rutile TiO2, (100) film clamped to the lattice of RhO2, space group Pnn2 / DFT (PBEsol) (remark: not checked against measurements) / theoretical band gap: 2.06 eV
gas-phase proton-transfer reaction SiH₂Cl₂ + H₂O₂ → SiHCl₂OOH + H₂ / PW6B95-D3(BJ)//ωB97X-D3(BJ) / ΔH_rxn at 298 K: -85.5 kJ/mol
CHCCHCH(C)O(a) → CHCCH(a) + CCHO(a) on the molybdenum (111) surface / RPBE//rev-vdW-DF2 / reaction barrier measured from the adsorbed reactant: 0.63 eV
a-In–Ga–Zn–O with cation ratio In:Ga:Zn = 1:3:2, Ga atom (bonded to 4 O; 1.91 Å from the defect) at an O vacancy (charge +2; the missing O was bonded to 3 Ga; nearest metals Ga at 1.9 Å, Ga at 1.9 Å, Ga at 2.4 Å, Zn at 2.7 Å and Zn at 3.1 Å) / r2SCAN meta-GGA (remark: not checked against measurements; a learned potential made the glass; without the cell's charged background, about 0.2 eV higher per unit of positive charge; with the core hole its sign may differ) / initial-state contribution to the Ga 1s binding energy shift from the average over Ga atoms in the defect-free film: 0.64 eV / initial-state Ga 1s core-level binding energy shift relative to the same atom in the defect-free structure: 0.75 eV
gas-phase dissociative ionization e⁻ + Rh(OMe)3 → Rh(OMe)2⁺ (rearranged) + OCH3 + 2 e⁻ / ωB97M-V//ωB97X-D3(BJ) (remark: not checked against measurements) / thermochemical threshold Eth(0 K): 9.01 eV
bare CoSi2(111), ending in a Si-Co-Si trilayer, Cl atom (bonded to Si and Co of the surface) of reacted SiMe2Cl2 (split into C2H6ClSi (on Co) and Cl (on Co and Si)), coverage 0.91 per nm² / RPBE ΔSCF on r²SCAN+rVV10 geometries (remark: not checked against measurements; other products may be lower) / core-level Cl 2p3/2 binding-energy shift (relative to Cl bonded to Si in gaseous SiMe2Cl2, after adding the adsorbate-free surface's work function): -1.83 eV
α-cristobalite SiO2(101) with 4.9 single silanols per nm², band of the antisymmetric deformation of CH3 bonded to N (the higher in wavenumber of 2 such; 3 modes per cell) at the reacting site after the step O-Hf(C5H5)(NMe2)2* → O-HfH(C5H5)(NMe2)* + MeN=CH2 (earlier: HfCp(NMe2)3 binds at O-H and loses NMe2 as HNMe2), 1.6 nm² cell / DFT (PBEsol) (remark: such values missed their lab check in r2SCAN+rVV10; the product may have lower forms) / ω_harm (intensity-weighted mean): 1423 1/cm
neutral Tc atom interacting with a neutral Rh atom in vacuum, most stable electronic state found, E = 0 for the dissociated atoms / scalar-relativistic MP2 (remark: not checked against measurements) / interatomic potential energy U(r) at r = 1.1 Å: 110.2 eV / interatomic potential energy U(r) at r = 1.2 Å: 64.51 eV / interatomic potential energy U(r) at r = 1.3 Å: 36.20 eV